Computed values

crystal; space group; theory; result
Rb2SeF6; #164; r²SCAN; "Rb 4p electron count per atom (filled states) 6.0; centre of gravity of the occupied Rb 4p states with respect to the top of the valence band -8.47 eV; Se 4p electron count per atom (filled states) 1.7; centre of gravity of the occupied Se 4p states with respect to the top of the valence band -6.21 eV; F 2p electron count per atom (filled states) 5.5; centre of gravity of the occupied F 2p states with respect to the top of the valence band -3.23 eV"
Sc4Zn3Al intermetallic; #166; r²SCAN; "Sc 3d electron count per atom (filled states) 2.1; E_F-referenced center of mass of the occupied Sc 3d partial DOS -1.61 eV; Zn 3d electron count per atom (filled states) 9.9; E_F-referenced center of mass of the occupied Zn 3d partial DOS -7.27 eV; Al 3p electron count per atom (filled states) 3.0; E_F-referenced center of mass of the occupied Al 3p partial DOS -2.25 eV"
calcium nickel rhodium germanide Ca2Ni3RhGe4; #115; r²SCAN; "Ni 3d electron count per atom (filled states) 8.9; E_F-referenced center of mass of the occupied Ni 3d partial DOS -2.12 eV; Rh 4d electron count per atom (filled states) 8.4; E_F-referenced center of mass of the occupied Rh 4d partial DOS -3.05 eV; Ge 4s electron count per atom (filled states) 1.5; E_F-referenced center of mass of the occupied Ge 4s partial DOS -9.04 eV"
TaNb4V; P4/mmm; r²SCAN; "Ta 5d electron count per atom (filled states) 3.9; E_F-referenced center of mass of the occupied Ta 5d partial DOS -1.70 eV; Nb 4d electron count per atom (filled states) 4.3; E_F-referenced center of mass of the occupied Nb 4d partial DOS -1.77 eV; V 3d electron count per atom (filled states) 3.8; E_F-referenced center of mass of the occupied V 3d partial DOS -1.57 eV"
yttrium nickel germanide Y3Ni11Ge4; #194; r²SCAN; "Ge 4p electron count per atom (filled states) 3.1; E_F-referenced center of mass of the occupied Ge 4p partial DOS -3.88 eV"
V6CoSn intermetallic; #200; r²SCAN; "V 3d electron count per atom (filled states) 4.0; E_F-referenced center of mass of the occupied V 3d partial DOS -1.65 eV; Co 3d electron count per atom (filled states) 7.7; E_F-referenced center of mass of the occupied Co 3d partial DOS -2.49 eV; Sn 5s electron count per atom (filled states) 1.3; E_F-referenced center of mass of the occupied Sn 5s partial DOS -8.94 eV"
rubidium palladium selenide RbPdSe; #12; r²SCAN+rVV10; "Rb 4p electron count per atom (filled states) 6.0; E_F-referenced center of mass of the occupied Rb 4p partial DOS -11.74 eV; Pd 4d electron count per atom (filled states) 9.3; E_F-referenced center of mass of the occupied Pd 4d partial DOS -2.61 eV; Se 4p electron count per atom (filled states) 4.8; E_F-referenced center of mass of the occupied Se 4p partial DOS -3.13 eV"
barium silver zirconium selenide Ba2AgZrSe5; #36; r²SCAN+rVV10; "Ag 4d electron count per atom (filled states) 9.7; E_F-referenced center of mass of the occupied Ag 4d partial DOS -3.90 eV; Ba 5p electron count per atom (filled states) 6.0; E_F-referenced center of mass of the occupied Ba 5p partial DOS -12.46 eV; Zr 4d electron count per atom (filled states) 2.6; Se 4p electron count per atom (filled states) 4.9"